First-principles data

| compound | symmetry | system | functional | remark | result |
|---|---|---|---|---|---|
| VWMoRu | F-43m | neutral W vacancy, 32-atom cell, from the pure elements | DFT (r2SCAN) | - | E_form 1.47 eV |
| Ba4PbAt4 | - | (001)-cut slab, ≈11-Å-thick layer with the outermost At substituted by Cl, indices in the ordered crystal's lattice basis | DFT (r2SCAN) | - | VBM depth below vacuum 2.58 eV |
| tetragonal ordered Cd0.25Hg0.75S | I-42m, tetragonal | Cu on the Cd site, 1 of 4 replaced | DFT-PBEsol | - | computed energy of the lowest unoccupied state relative to the highest occupied state 0.000 eV |
| tetragonal Ca2Cu3NiAs4 | P-4m2, tetragonal | - | DFT (r2SCAN) | - | electronic DOS in a window of about ±0.4 eV centered on the Fermi energy 0.405 states/eV per atom |
| monoclinic LaZnAl (110) | C2/m, monoclinic | 7.9 Å slab | r2SCAN+SOC | doubtful: it includes the strain energy of another functional's geometry | E_surf 1.37 J m⁻² |
| tetragonal RhPdCu6 | P4/mmm, tetragonal | neutral Rh antisite on the Cu site (next to 8 Cu, 2 Pd and 2 Rh), 32 atoms/cell | DFT (r2SCAN) | - | electronic DOS in a window of about ±0.4 eV centered on the Fermi energy 0.686 states/eV per atom |
| HfTaFe4 | F-43m | neutral Ta-on-Fe antisite, 24-atom cell | hybrid DFT (HSE06) | - | electronic DOS in a window of about ±0.4 eV centered on the Fermi energy 0.430 states/eV per atom; DOS spin polarization near EF 36.35 %; total magnetization of the cell 32.87 Bohr magnetons; largest on-site spin moment 2.924 Bohr magnetons |
| tetragonal In2AlTe4 (101) | I-42m, tetragonal | 17.0 Å slab | TM | - | WF 4.75 eV |
| Sc6MnAs2 | - | (10-10) film, about 12 Å thick (on the ordered crystal's own axes), with Hf for the outermost Sc | DFT-PBEsol | - | mean NN distance 2.683 Å; z_max − z_min of the atomic positions 10.64 Å; dNN between a substituted site and the rest of the film 2.598 Å |
| In3Al4N7 | Imm2 | neutral N vacancy (next to 3 Al and 1 In), 28-atom cell | hybrid DFT (HSE06) | doubtful | total magnetization of the cell 0.500 Bohr magnetons; largest on-site spin moment 0.025 Bohr magnetons |
| Ag2CuAl2 | Imm2 | (010) surface, 7.5 Å film | hybrid DFT (HSE06) | - | computed band gap 0.00 eV |
| tetragonal La3Ni2N3P2 | I4/mmm, tetragonal | - | hybrid DFT (HSE06) | - | computed band gap 0.00 eV |
| rhombohedral cesium lead bromide (CsPbBr3) | R-3c, rhombohedral | Bi on the Pb site, 1 of 6 replaced | DFT (r2SCAN) | - | energy of substitution 2.23 eV |
| hexagonal SrPdGa | P-62m, hexagonal | - | mBEEF | - | computed band gap 0.00 eV |
| rhombohedral Mg3CdZn3O7 | R3m, rhombohedral | neutral Mg antisite on the Zn site (site 1 of 3), 42 atoms/cell | DFT (r2SCAN) | - | average displacement of first-nearest-neighbor atoms away from the defect site -0.009 Å; max. displacement of host atoms 0.015 Å |
| Y3Sb2S | P-3m1 | (10-10) surface, 14.4 Å film | PET-OMAD-S (machine-learned potential) | - | E_surf 1.27 J m⁻² |
| KInSbH | R3m | (11-20) surface, 9.1 Å film | DFT (LDA) | doubtful: it includes the strain energy of another functional's geometry | E_surf 0.44 J m⁻² |
| tetragonal Ag6Cu | I4/mmm, tetragonal | neutral vacancy on the Ag sublattice (site 2 of 3), in the copper-rich limit, using a cell of 35 atoms | SOGGA11 | doubtful: it includes the strain energy of another functional's geometry | E_form 0.54 eV |
| tetragonal Sr2Pt3GaSi4 | P-4m2, tetragonal | neutral Ga antisite on the Si site (site 2 of 3), relative to the pure elements, supercell of 30 atoms | DFT (r2SCAN) | - | E_form 0.07 eV |
| orthorhombic YCu4Ga | Cmmm, orthorhombic | In on the Ga site, 1 of 6 replaced | r2SCAN-L | - | electronic DOS in a window of about ±0.4 eV centered on the Fermi energy 0.481 states/eV per atom |
| orthorhombic Ti3GeC | Cmcm, orthorhombic | - | DFT (r2SCAN) | - | ΔEf -0.89 eV atom⁻¹ |
| rhombohedral Cd2Hg3S2Te3 (11-20) | R3m, rhombohedral | 8.8 Å slab | DFT-PBEsol | - | computed smallest valence-to-conduction band gap at the same k-point 0.902 eV |
| monoclinic CaOBr | C2/m, monoclinic | 2D sheet, 1L | rVV10 | - | energy of cleavage 0.24 J m⁻² |
| tetragonal NbAlC | P4/nmm, tetragonal | neutral vacancy on the Nb sublattice, 48 atoms/cell | hybrid DFT (HSE06) | - | electronic DOS in a window of about ±0.4 eV centered on the Fermi energy 0.365 states/eV per atom |